CdScAlS2Te2 [C2] was studied in PET-OMat-S (machine-learned potential), where its VRH shear modulus G equals 11.72 GPa, its Hill-averaged Young's modulus equals 30.39 GPa, its VRH Poisson's ratio equals 0.296, its polycrystalline longitudinal elastic wave velocity v$_l$ equals 3.224 km s⁻¹, its polycrystalline transverse sound velocity equals 1.734 km s⁻¹ and its Debye temperature derived from elastic moduli equals 184.2 K. Within PET-OMat-S (machine-learned potential), RuTi$_3$ [Immm] is found to have a VRH shear modulus G of 58.42 GPa, a Hill-averaged Young's modulus of 153.9 GPa, a VRH Poisson's ratio of 0.317, a polycrystalline longitudinal elastic wave velocity v$_l$ of 5.818 km s⁻¹, a polycrystalline transverse sound velocity of 3.012 km s⁻¹ and a Debye temperature derived from elastic moduli of 400.2 K. Within MACE-MPA-0 (machine-learned potential), Cd$_2$Cu$_9$Ge [P4/mmm] is found to have a VRH shear modulus G of 38.71 GPa, a Hill-averaged Young's modulus of 104.2 GPa, a c$_{11}$ of 142.8 GPa, a c$_{12}$ of 98.10 GPa, a c$_{13}$ of 99.51 GPa and a c$_{33}$ of 137.4 GPa. Within MACE-MPA-0 (machine-learned potential), In$_2$CoIr [P4/mmm] is found to have a VRH shear modulus G of 50.99 GPa, a Hill-averaged Young's modulus of 137.0 GPa, a c$_{11}$ of 172.3 GPa, a c$_{12}$ of 127.4 GPa, a c$_{13}$ of 131.1 GPa and a c$_{33}$ of 195.6 GPa. Li$_2$SnF$_6$ (lithium hexafluorostannate) [R3] was studied in PET-MAD-S 1.6 (machine-learned potential), where its VRH shear modulus G equals 23.57 GPa, its Hill-averaged Young's modulus equals 58.41 GPa, its c$_{11}$ equals 79.37 GPa, its c$_{12}$ equals 25.35 GPa, its c$_{13}$ equals 18.15 GPa and its c$_{33}$ equals 58.76 GPa. Within PET-MAD-S 1.6 (machine-learned potential), CdSb$_2$ [P$\bar{3}$m1] is found to have a VRH shear modulus G of 19.29 GPa, a Hill-averaged Young's modulus of 50.25 GPa, a ΔE (vs. I4122 phase) of 82.89 meV/atom, a VRH Poisson's ratio of 0.303, a polycrystalline longitudinal elastic wave velocity v$_l$ of 3.114 km s⁻¹ and a polycrystalline transverse sound velocity of 1.657 km s⁻¹. Within DFT-PBEsol, ordered Sn$_{0.75}$Ge$_{0.25}$S [R3m] is found to have a VRH shear modulus G of 18.49 GPa, a Hill-averaged Young's modulus of 48.98 GPa, a c$_{11}$ of 73.66 GPa, a c$_{12}$ of 28.47 GPa, a c$_{13}$ of 40.83 GPa and a c$_{33}$ of 53.40 GPa. AlZn$_4$Rh$_5$ [P4/mmm] was studied in PET-OMAD-S (machine-learned potential), where its VRH shear modulus G equals 87.39 GPa, its Hill-averaged Young's modulus equals 227.2 GPa, its c$_{11}$ equals 270.6 GPa, its c$_{12}$ equals 148.4 GPa, its c$_{13}$ equals 150.7 GPa and its c$_{33}$ equals 263.1 GPa.